CuSnO2 (P4mm), sheet, 1 layer by PBE+D3(BJ) (remark: doubtful) → N(E) within ~0.2 eV of EF 0.240 states/eV per atom
cubic V(1 1 0) slab (No. 229), 8.4 Å film by r2SCAN → N(E) within ~0.2 eV of EF 1.464 states/eV per atom
orthorhombic Ti₂MoSi₆(0 0 1) slab (No. 21), 6.5 Å film by LDA → N(E) within ~0.2 eV of EF 0.892 states/eV per atom
LiHg3, (0001) film, about 7 Å thick by AM05 (remark: doubtful) → N(E) within ~0.2 eV of EF 0.413 states/eV per atom
BaSi (Cmcm) by PBE → N(E) within ~0.2 eV of EF 0.326 states/eV per atom
orthorhombic Ti₂ZnSn(1 1 0) slab (No. 47), 11.8 Å film by r2SCAN → N(E) within ~0.2 eV of EF 0.975 states/eV per atom
epsilon-FeSi-type NiSi by r2SCAN+rVV10 → N(E) within ~0.2 eV of EF 0.311 states/eV per atom
VPBr (P3m1), sheet, 1 layer by PBE+D3(BJ) → N(E) within ~0.2 eV of EF 0.853 states/eV per atom, spin polarization near the Fermi level 99.93 %, largest local magnetic moment (spin contribution) 1.001 μB
orthorhombic ordered Ta₀.₅Nb₀.₅WSi₄(0 1 0) slab (No. 35), 12.0 Å film by PBE → N(E) within ~0.2 eV of EF 0.453 states/eV per atom
VW2Si6 (Immm), (010) surface, 7.8 Å film by PBE → N(E) within ~0.2 eV of EF 0.736 states/eV per atom
L12 Au₃Ni (No. 221) by PBE (remark: doubtful) → N(E) within ~0.2 eV of EF 0.600 states/eV per atom
NbCo2Al (P4/mmm) by PBEsol → N(E) within ~0.2 eV of EF 0.740 states/eV per atom, average vF 3.804 10⁵ m/s
Fe2Co4Ni (C2/m) by PBEsol → N(E) within ~0.2 eV of EF 1.003 states/eV per atom, spin polarization near the Fermi level -62.27 %, largest local magnetic moment (spin contribution) 2.501 μB
hexagonal HfN(101̄0) slab (No. 194), 10.9 Å film by LDA → N(E) within ~0.2 eV of EF 0.386 states/eV per atom
trigonal NiAuSn₂ (No. 164) by PBE → N(E) within ~0.2 eV of EF 0.487 states/eV per atom, average vF 6.997 10⁵ m/s
hexagonal ordered Ta₀.₅Nb₀.₅C(112̄0) slab (No. 187), 5.5 Å film by PBEsol (remark: doubtful) → N(E) within ~0.2 eV of EF 0.264 states/eV per atom